Calculated properties

Calculations on Pb₂SnRh₆Ti₃ (Immm) with PBEsol yield a V/N of 15.7 Å³ per atom.

Calculations on Ni₃Fe₅ (I4/mmm) with BLYP yield a density of states within about 0.2 eV of the Fermi energy of 1.320 states/eV per atom, a spin polarization ratio near the Fermi energy of -77.21 % and a largest local spin magnetic moment μ_spin of 2.666 Bohr magnetons.

Calculations on NbS₂ (R3m) with PBEsol+DMFT yield a largest persistent d-electron local moment in the paramagnet of 0.245 Bohr magnetons, a largest unscreened (instantaneous) d-shell local moment of 1.695 Bohr magnetons and a ratio of the quasiparticle effective mass to the band mass of 1.144.

Calculations on Fe₂Mg₂Ge₂N (C2/m) (biaxially strained by +0.5% in the (010) plane) with r2SCAN yield a V/N of 14.2 Å³ per atom.